DFT results

When a Ni dopant on an Ag site (next to 6 Al and 3 Y) in trigonal YAgAl (space group P31m, no. 157) (1 of 9 replaced) is calculated with HSE06, the electronic density of states near the Fermi level (within about 0.4 eV) is 0.480 states/eV per atom. We ran HSE06 on the (100) surface of TiPd3 (space group I4/mmm) (5.8 Å film) and found that its workfunction is 4.38 eV.